We ran GGA-PBEsol on randomly distributed Zr_Rh substitutional defects in Rh in Fm-3m, cubic (5.8 per 100 lattice sites) and found that its typical nearest-neighbour Zr–Zr separation is 3.47 Å, its typical nearest-neighbor distance from Zr to Rh is 2.66 Å and its typical nearest-neighbour Rh–Rh separation is 2.64 Å.